RbLiRuF6 (P312) by HSEsol -> magnetic moment 0.22 Bohr magnetons per atom
MgZn3V2O8 (R-3m) by HSE -> magnetic moment 0.14 Bohr magnetons per atom
Ti5Mn4Co (P4/mmm), (110) surface, 4.2 Å film by r²SCAN (remark: doubtful) -> magnetic moment 0.58 Bohr magnetons per atom
MoCo5Pt6 (Immm) by r²SCAN (remark: doubtful) -> magnetic moment 0.85 Bohr magnetons per atom
Rh5Co (P-3m1), (10-10) slab, slab thickness = 9.2 Å by r2SCAN+rVV10 -> magnetic moment 0.49 Bohr magnetons per atom
Fe8Ni (I4/mmm), (110) slab, slab thickness = 11.9 Å by GGA-PBEsol -> magnetic moment 2.28 Bohr magnetons per atom
Mn2VS4 (C2/m) by HSE -> magnetic moment 1.57 Bohr magnetons per atom
YRuO3 (Pnma), (001) slab, slab thickness = 7.7 Å by HSEsol -> magnetic moment 0.47 Bohr magnetons per atom
NiTeO4 (Imma), (110) surface, 6.4 Å film by HISS (remark: not the ground state) -> magnetic moment 0.11 Bohr magnetons per atom
Co2Ni3 (I4/mmm), (110) slab, slab thickness = 6.9 Å by HSEsol (remark: doubtful: the run may have ended in a false, metastable or unconverged electronic or spin state) -> magnetic moment 1.30 Bohr magnetons per atom
Rb2VCl4Br2 (I4/mmm), (101) slab, slab thickness = 11.5 Å by mBEEF -> magnetic moment 0.11 Bohr magnetons per atom
cotunnite-type MnF2 (Pnma), (010) surface, 10.5 Å film by N12 (remark: not the ground state) -> magnetic moment 1.67 Bohr magnetons per atom
Sc3Ir2Co (Cmmm) by r²SCAN -> magnetic moment 0.05 Bohr magnetons per atom
Ru2Co2NiSi10, (110) film, about 9 Å thick (on the ordered crystal's own axes), with V for the outermost Co by GGA-PBEsol -> magnetic moment 0.08 Bohr magnetons per atom
FeIr2Rh (I4/mmm), (100) slab, slab thickness = 3.8 Å by GGA-PBEsol -> magnetic moment 0.78 Bohr magnetons per atom
RbCuF3, (100) film, about 12 Å thick, with H for the outermost F by GGA-PBEsol (remark: doubtful) -> magnetic moment 0.06 Bohr magnetons per atom